Computed values

formula & space group & case & functional & remark & result \\
\hline
amorphous In-Ga-Zn oxide (In:Ga:Zn = 3:1:2) & - & O atom (bonded to 4 In; 2.89 Å from the defect) at an O vacancy holding two H (charge +2; as one H on metal and a hydroxyl; the missing O was bonded to 2 In, 1 Ga and 1 Zn; nearest metals In at 2.0 Å, In at 2.2 Å, Ga at 2.2 Å, Zn at 2.9 Å and Ga at 3.4 Å) & r²SCAN & not checked against measurements; a learned potential made the glass; without the cell's charged background, about 0.2 eV higher per unit of positive charge; with the core hole its sign may differ & initial-state O 1s binding-energy shift (relative to its element's mean in the defect-free film) 0.44 eV; initial-state O 1s binding-energy shift (relative to the same atom without the defect) 0.10 eV \\
bromine transfer from adsorbed Ta(NH3)Br2 to the N-terminated ε-TaN(10-11) surface to form adsorbed Ta(NH3)Br & - & - & optB88-vdW//rev-vdW-DF2 & the same calculation in rev-vdW-DF2 missed its lab check & activation barrier from the adsorbed reactant 0.06 eV \\
gas-phase dissociative electron attachment e⁻ + AlF3(OMe2) → AlF3⁻ + Me2O & - & - & CCSD(T)//ωB97X-D3(BJ) & not checked against measurements & thermochemical threshold energy at 0 K 0.62 eV \\
gas-phase reaction Ru(EtCp)(dmpd) + H2 → Ru(dmpd)H + EtCpH & - & dmpd: 2,4-dimethylpentadienyl & PBE0-D3(BJ) & not checked against measurements & reaction enthalpy at 298 K 290.2 kJ/mol; reaction entropy at 298 K and 1 bar 86 J/(mol K) \\
gaseous Ir(CO)4⁻ & - & anion of: tetracarbonyliridium & ωB97M-V//ωB97X-D3(BJ) & - & ground-state spin multiplicity 1 \\
amorphous multicomponent oxide with In, Ga and Zn cations in a mole ratio of 1:3:6 & - & O atom (bonded to 1 In, 1 Ga and 2 Zn at 2.01 to 2.21 Å), defect-free, melt-quenched sample 4 & r²SCAN & such values missed their lab check; a learned potential made the glass & quadrupole coupling C_Q of ¹⁷O -2.26 MHz; field-gradient asymmetry η 0.76 \\
HCHO(ads) → HCO(ads) + H(ads) on NiSi(010) (Ni/Si termination, b < a < c) & - & - & harmonic transition-state theory on optB88-vdW//rev-vdW-DF2 & the same calculation in rev-vdW-DF2 missed its lab check on barriers & log10 of the forward rate constant in s⁻¹ (200 °C) 3.9; log10 of the forward rate constant in s⁻¹ (300 °C) 5.5; log10 of the forward rate constant in s⁻¹ (400 °C) 6.6; log10 of the backward rate constant in s⁻¹ (300 °C, per site at unit coverages) 7.7; log10 of the reaction probability per collision from the gas (300 °C) 0.0 \\
Ge dangling bond back-bonded to three Ge atoms near the GeO2/Ge(001) interface & - & 1.5 Å into the Ge from interface 2, total charge 0, reaction: Ge-H → H in one of that atom's back bonds & r2SCAN + transition-state theory with a kT/h prefactor & one path at one site in one model; not checked against measurements & log10 of the zero-point-corrected forward rate per second (at 125 °C) 0.8; log10 of the zero-point-corrected forward rate per second (at 400 °C) 6.0; log10 of the zero-point-corrected reverse rate per second (at 125 °C) 8.4; log10 of the zero-point-corrected reverse rate per second (at 400 °C) 10.5 \\
EtOH adsorbed on Si(100)-(2×1), with one F on each dimer atom & - & not dissociated, surface concentration 0.85E14 cm-2 & r2SCAN+rVV10 & - & net Bader charge on the adsorbate 0.05 e; vacuum level shift on adsorption -0.80 eV \\
single O atom inserted into amorphous Ta4N5 & - & mean across simulation boxes, uncorrected for zero-point motion & PBEsol on rescaled r2SCAN geometries & not checked against measurements; a lower path may have been missed; for H in metallic glasses such barriers are mostly above the measured ones; a learned potential made the glass & activation energy of permeation (per atom, from triplet O2 gas) -0.87 eV \\
an isolated pair of neutral Ga and Re atoms & - & lowest electronic state found, relative to the separate atoms & scalar-relativistic r2SCAN & not checked against measurements & interaction energy (0.35 Å apart) 8076.7 eV; interaction energy (0.4 Å apart) 5469.0 eV; interaction energy (0.45 Å apart) 3837.6 eV; interaction energy (0.5 Å apart) 2758.7 eV; interaction energy (0.6 Å apart) 1457.3 eV; interaction energy (0.7 Å apart) 793.8 eV \\
wurtzite AlN & P63mc & Si on Al's site, charge 0, spin 1/2, about Cs symmetry, nucleus: N with 1 Si at 1.80 Å and 3 Al at 1.90 to 1.94 Å, 1.8 Å from the atom with the most spin, mean of 2 alike & HSE & this charge is never the stable one & principal ¹⁴N hyperfine value (smallest in size) 45.4 MHz; principal ¹⁴N hyperfine value (middle in size) 45.6 MHz; principal ¹⁴N hyperfine value (largest in size) 52.4 MHz; core-polarization part of the isotropic ¹⁴N hyperfine coupling -1.31 MHz \\
β-Si3N4(0001) with 6.0 Si-H/nm² and 6.0 NH/nm² & - & simulation cell cross-section 1.50 nm² & HSE06-D3(BJ)//r2SCAN+rVV10 & - & highest occupied level of the slab (relative to vacuum) -5.73 eV; lowest unoccupied level of the slab (relative to vacuum) -0.74 eV \\
ZnTe & F-43m & O on Te's site & r2SCAN+rVV10 with HSE06 band edges & spin-orbit coupling matters here, and is left out; a charge may not be stable & transition level above valence band (0/-1) 1.73 eV; transition level below conduction band (0/-1) 0.59 eV; transition level above valence band (-1/-2) 1.81 eV; transition level below conduction band (-1/-2) 0.52 eV \\
bare (100) face of TiN & - & reaction Ru(EtCp)2 → C14H17Ru* + H* (by C-H scission, on the surface's metal atoms; Ru(EtCp)2 = bis(ethylcyclopentadienyl)ruthenium) at a full inhibitor layer of N,N-dimethylaniline (bound by PhNMe2 → C8H10N* + ½ H2; 2.2 per nm²), less one molecule per cell,, lateral cell area 1.78 nm², under 10 Pa of gas & transition-state theory on optB88-vdW//r2SCAN+rVV10 & not checked against measurements; a higher saddle may lie on the way; an unconfirmed saddle; its electronic state is in doubt; with estimated vibrations & Arrhenius activation energy of the reaction from the adsorbed state (250 °C) 2.52 eV; log10 of the rate constant of the reaction from the adsorbed state in s⁻¹ (250 °C) -10.8; log10 of the reverse rate constant in s⁻¹ (250 °C) 6.9; log10 of the reaction probability per collision (250 °C) -14.9 \\
t-ZrO2:Cr (P42/nmc) with 6.25% Cr on the cation sublattice and 1.56% charge-compensating V_O on the O sublattice & - & zero stress, one Zr30Cr2O63 special quasirandom structure (SQS) & r²SCAN & not checked against measurements & mean optical permittivity 5.06 \\
alpha-quartz SiO2 & P3221 & Hf on Si's site next to a vacancy of O, charge -1, spin 1/2, about C1 symmetry, nucleus: O with 2 Si at 1.61 to 1.62 Å, 3.5 Å from the atom with the most spin & r2SCAN on HSE06 geometries & a lower, rearranged state exists & quadrupole coupling eQVzz/h of ¹⁷O -5.15 MHz; net spin on the atom (in its Voronoi cell) 0.036 electrons \\
Ruddlesden-Popper Ba2TiO4 & - & (001) film at 0% biaxial strain, space group I4/mmm, the ideal Ruddlesden-Popper cell's axes a ≤ b, single domain at 0 K and fixed strain & DFT-LDA & the same calculation in r2SCAN+rVV10 missed its lab check; functionals disagree on whether it's polar & mean static permittivity 228; static permittivity normal to the film 19.8; static permittivity along a 333; static permittivity along b 333; static permittivity along c 19.8 \\
e + SiF2(OH) → OH + SiF2+ + 2e (dissociative ionization, gas phase) & - & - & B2GP-PLYP-D3(BJ)//ωB97X-D3(BJ) & not checked against measurements & thermochemical threshold energy at 0 K 14.07 eV \\
In/Ta co-doped orthorhombic Pbcn Hf0.5Zr0.5O2 with 12.5% In and 12.5% Ta on the cation sites & - & zero stress, one Hf12Zr12In4Ta4O64 special quasirandom structure (SQS) & DFT-LDA & not checked against measurements & shortest edge of the pseudocubic cell 4.906 Å; middle edge of the pseudocubic cell 5.140 Å; longest edge of the pseudocubic cell 5.623 Å \\
the reaction AlH(CH3)2Cl* → AlH(CH3)2* + Cl* on Al-terminated Al3Ti(110) & - & - & r2SCAN+rVV10//rev-vdW-DF2 & this method puts whole depositions too far uphill & reaction energy (each species adsorbed separately) 0.12 eV \\
amorphous InGaZnO4 with 6.9 OH per nm² & - & inhibitor layer of aniline (bound by aniline + OH* → C6H6N* + H2O), 1.16 nm² cell & optB88-vdW//r2SCAN+rVV10 & r2SCAN+rVV10 missed its lab check on layers' densities and losses; one patch of a glass that a learned potential made; sensitive to the site; the slab has a lower form & saturation coverage (until sites run out or further molecules gain over 0.7 eV less than the first) 4.3 molecules per nm² \\
aqueous-phase H⁺ dissociation step from C5H8NO4⁻ to C5H7NO4²⁻ & - & ligand, in any protonation state: L-glutamate & ωB97M-V/SMD//B3LYP-D4 with 12 explicit outer waters plus a DLPNO-CCSD(T) correction found without them & the method's mean absolute error on like measurements is 1.0 log units & pKa at 25 °C 10.3 \\
unsupported ultrathin film of rutile-phase SnO2 (P42/mnm) consisting of 6 cation planes parallel to (100) & - & in-plane cell optimized, areas taken as A0 (as cut), no surface passivation & one-shot HSE06 on r2SCAN+rVV10 orbitals and geometries & not checked against measurements; a one-shot gap may be too wide; the k-mesh can miss a band edge & electron affinity (mean of both faces) 6.12 eV; calculated band gap (counting any surface states) 3.24 eV \\